formula; space group; functional; electron effective mass [mₑ]
trigonal AgPaV2O8; No. 164; DFT-r2SCAN; 2.30
Li6TlNbO6; R-3m; DFT-r2SCAN; 1.10
Zn3Fe4Mo6O24; P-1; r²SCAN+U; 6.40
SrAg2GeF8; P2/m; DFT-r2SCAN; 0.55
monoclinic GaZrF5; No. 14; DFT-r2SCAN; 3.30
orthorhombic BaSrOTe; No. 63; r²SCAN+rVV10; 0.83
trigonal SrCaCuF6; No. 163; DFT-r2SCAN; 49.00
perovskite strontium plutonate; -; DFT-r2SCAN; 5.60
monoclinic C6H12N4O6; No. 14; r²SCAN+rVV10; 2.60
NaMgPO4; Pnma; DFT-r2SCAN; 0.49
trigonal Ba2CaPo3; No. 164; r²SCAN+rVV10; 0.37
monoclinic NaZnF4; No. 14; DFT-r2SCAN; 4.90
rhombohedral BaOsF6; No. 148; DFT-r2SCAN; 38.00
monoclinic FeSbS; No. 14; DFT-r2SCAN; 3.50
SrGeRuO5; C2/c; DFT-r2SCAN; 1.00
C16H14N4O; P21; r²SCAN+rVV10; 4.40
monoclinic Ge2SiAs3; No. 12; r²SCAN+rVV10; 0.28
K2TaCl6; Fm-3m; r²SCAN+rVV10; 1.80
Na2Li3CoO4; Pnnm; r²SCAN+U; 48.00
monoclinic TlMnIBr2; No. 11; r²SCAN+U+rVV10; 0.65
monoclinic Ca2ZnSbP; No. 11; r²SCAN+rVV10; 0.67
monoclinic C12H12CdI2N2; No. 15; r²SCAN+rVV10; 6.10
triclinic Tl2GaCrCl6; No. 2; r²SCAN+U+rVV10; 3.60
tetragonal actinium oxybromide; No. 129; DFT-r2SCAN; 0.51